First-principles data

Formula, Space group, Case, Theory, Smallest-magnitude principal value of the ¹³C hyperfine tensor [MHz], A(¹³C) principal value (second largest in magnitude) [MHz], ¹³C hyperfine tensor eigenvalue with the largest absolute value [MHz], Core spin-polarisation contribution to the ¹³C Fermi contact term [MHz]
cubic diamond (carbon), -, "substitutional Au atom, charge -1, spin 1, about C3v symmetry, nucleus: C with 3 C at 1.47 to 1.50 Å and 1 Au at 1.91 Å, 1.91 Å from the atom with the most spin, mean of 3 alike", HSE06, 4.04, 5.74, 62.7, -24.1
3C-silicon carbide, "F4̄3m, No. 216", "complex of a B atom occupying a Si lattice site and a B atom occupying a Si lattice site, 3C polytype, charge -1, spin 1/2, about Cs symmetry, nucleus: C with 1 B at 1.79 Å and 3 Si at 1.88 Å, 2.72 Å from the atom with the most spin", HSE06, 38.8, 39.0, 58.1, -6.29